Computed values

RbC2N2I3 in Pmmn, neutral Va_N center, 32-atom cell | LDA | total spin magnetic moment of the cell 1 μ_B
Hg5Mn2, (100) surface slab, about 10 Å thick, with Au for the outermost Hg | PBEsol | average nearest-neighbor distance 2.760 Å | vertical distance between the top and bottom atoms 8.492 Å | distance from a substituent to the closest unsubstituted atom of the slab 2.618 Å
Pd9CoFe2 in P4/mmm, Ni_Co center, 1 in 4 | r²SCAN | total spin magnetic moment of the cell 46.1 μ_B | largest atomic spin magnetic moment 3.575 μ_B
LaBaNO in Pmc21, neutral N_i center, 32-atom cell | PBEsol (remark: doubtful) | calculated maximum bandgap in the neighbourhood of the Fermi energy 0.688 eV